Computed values

Task: estimate the PBEsol result for SrRhSi3 (I4mm).
Answer: average DOS within approximately ±0.2 eV of the Fermi level 0.361 states/eV per atom, VRH shear modulus G 52.10 GPa, Hill Young's modulus EH 134.5 GPa, elastic tensor component C11 158.1 GPa, elastic tensor component C12 72.56 GPa and elastic tensor component C13 80.47 GPa